Ni3CuPdSc (R3m) by r²SCAN => electronic density of states near the Fermi level (within about 0.4 eV) 1.096 states/eV per atom, ω_max(Γ) of the simulation cell 363.2 cm^-1, ΔE_mix vs. F-43m ScPdNi4 and F-43m ScPdCu4 5.011 meV atom⁻¹
Ga4PAs2Sb (R3m) by HSE => calculated direct gap E_g,dir 0.368 eV
MoSeTe (R3m) by vdW-DF-cx => heat of formation -0.46 eV/atom
LaRh2PtB (P4/mmm) by r2SCAN+rVV10 => electronic density of states near the Fermi level (within about 0.4 eV) 0.205 states/eV per atom